Simulation summary

When germanium replacing tellurium (GeTe) in chalcopyrite copper gallium telluride (1 in 16) is calculated with DFT-LDA (remark: doubtful: it includes the strain energy of another functional's geometry), the energy of substitution is 1.40 eV.
We ran HSE on cobalt replacing chromium (CoCr) in AlCr4W in F-43m (1 in 16) (remark: doubtful: it includes the strain energy of another functional's geometry) and found that its energy of substitution is 0.31 eV.
We ran HSE on lead replacing yttrium (PbY) in AlB2-type yttrium diboride in P6/mmm (1 in 8) and found that its energy of substitution is 4.25 eV.
We ran r2SCAN+SOC on nitrogen replacing carbon (NC) (site 2 of 2) in MoTiC in R3m (1 in 8) and found that its energy of substitution is -1.26 eV.
We ran SevenNet-0 (machine-learned potential) on germanium replacing gallium (GeGa) (site 3 of 5) in Ga5InAs4Sb2 in Pmm2 (1 in 10) and found that its energy of substitution is 0.68 eV.
We ran DFT-LDA on niobium replacing titanium (NbTi) in TiCs2P2 in Ibam (1 in 6) (remark: doubtful: it includes the strain energy of another functional's geometry) and found that its energy of substitution is 0.98 eV.
We ran r²SCAN on Ge substituting for In (site 2 of 3) in In3PAs2 in P21 (1 in 12) (remark: doubtful) and found that its energy of substitution is 1.47 eV.
When bromine replacing selenium (BrSe) (site 2 of 2) in Zn8S5Se3 in Pmm2 (1 in 6) is calculated with N12 (remark: doubtful: it includes the strain energy of another functional's geometry), the energy of substitution is 1.81 eV.
When lithium replacing mercury (LiHg) in HgCd3S2Se2 in R3m (1 in 4) is calculated with rev-vdW-DF2 (remark: doubtful: it includes the strain energy of another functional's geometry), the energy of substitution is -1.23 eV.
We ran r2SCAN+rVV10 on germanium replacing tin (GeSn) (site 1 of 2) in Sn3Cu4AgNi8 in Pmmm (1 in 6) and found that its energy of substitution is -0.27 eV.
We ran r²SCAN on gallium replacing boron (GaB) (10-fold site) in Mo5B3 in Fmmm (1 in 12) and found that its energy of substitution is 0.66 eV.
When chlorine replacing sulfur (ClS) (site 2 of 3) in Cd5S3Te2 in R3m (1 in 12) is calculated with SevenNet-0 (machine-learned potential), the energy of substitution is -0.52 eV.
When Pt substituting for Nb in delta′-NbN in P63/mmc (1 in 18) is calculated with PET-OMat-S (machine-learned potential), the energy of substitution is 4.81 eV.
When carbon replacing sulfur (CS) in NiAs-type titanium monosulfide (1 in 18) is calculated with GGA-PBEsol, the energy of substitution is 2.78 eV.
We ran r²SCAN on gold replacing molybdenum (AuMo) (11-fold site) in Al8Mo3 in C2/m (1 in 9) and found that its energy of substitution is 1.22 eV.
We ran rev-vdW-DF2 on Ca substituting for Sn in L12 Pt3Sn in Pm-3m (1 in 8) (remark: doubtful: it includes the strain energy of another functional's geometry) and found that its energy of substitution is -1.06 eV.
We ran BEEF-vdW on selenium replacing sulfur (SeS) (site 2 of 5) in SnIn2S5 in P1 (1 in 20) (remark: doubtful: it includes the strain energy of another functional's geometry) and found that its energy of substitution is 0.11 eV.
We ran GGA-PBEsol on phosphorus replacing carbon (PC) (next to 3 Mo and 3 Zr) in MoTiZr2C4 in R3m (1 in 16) (remark: doubtful: the cell, or its vacuum, may be too small for this result) and found that its energy of substitution is -0.38 eV.
When bromine replacing tellurium (BrTe) in Pb3S2Te in P-1 (1 in 4) is calculated with HSE (remark: doubtful: it includes the strain energy of another functional's geometry), the energy of substitution is -0.17 eV.
When Au substituting for Mg in MgHfN2 in I41/amd (1 in 8) is calculated with TPSS (remark: doubtful: it includes the strain energy of another functional's geometry), the energy of substitution is 5.46 eV.
When scandium replacing zirconium (ScZr) in Zn3Zr in P6_3/mmc (1 in 6) is calculated with r2SCAN+SOC, the energy of substitution is -0.09 eV.
When gallium replacing tin (GaSn) in SnCdS2 in P4/mmm (1 in 8) is calculated with HSE (remark: doubtful: it includes the strain energy of another functional's geometry), the energy of substitution is -0.06 eV.
We ran GGA-PBEsol on rhodium replacing niobium (RhNb) in L12 Ru3Nb (1 in 8) (remark: doubtful) and found that its energy of substitution is 1.21 eV.
When Se substituting for O (next to 2 Sb and 1 Sc) in ScSbO4 in C2/c (1 in 16) is calculated with GGA-PBEsol, the energy of substitution is 4.63 eV.
We ran HSE on vanadium replacing tungsten in α-tungsten diphosphide (1 in 12) and found that its energy of substitution is -0.89 eV.
We ran r²SCAN on zinc replacing gallium (ZnGa) in Al2GaInO6 in R3m (1 in 4) and found that its energy of substitution is 2.99 eV.
We ran DFT-LDA on Fe substituting for Ni (site 1 of 2) in Zr2Ni2P3 in P-1 (1 in 8) (remark: doubtful: it includes the strain energy of another functional's geometry) and found that its energy of substitution is 0.13 eV.
When strontium replacing calcium (SrCa) in Al3PdCa2 in P6_3/mmc (1 in 12) is calculated with OFR2 (remark: doubtful: it includes the strain energy of another functional's geometry), the energy of substitution is 0.47 eV.
We ran GGA-PBEsol on scandium replacing gallium (ScGa) (site 2 of 2) in beta-gallium(III) selenide in Cc (1 in 20) and found that its energy of substitution is -1.70 eV.
When germanium replacing indium (GeIn) in In2Hf in P4/mmm (1 in 16) is calculated with GGA-PBEsol, the energy of substitution is -0.29 eV.
We ran PET-OMat-S+D3(BJ) (machine-learned potential) on barium replacing rubidium (BaRb) (7-fold site) in LiRb2AsO4 in P2_1 (1 in 8) and found that its energy of substitution is -1.07 eV.
We ran GGA-PBEsol on calcium replacing magnesium (CaMg) in IrRuMgGe in F-43m (1 in 8) (remark: doubtful) and found that its energy of substitution is 1.08 eV.